DFT results

When CKNO(11-20) surface (R3m, #160) (slab thickness = 8.3 Å) is calculated with GGA-PBEsol, the calculated lowest direct bandgap is 4.393 eV.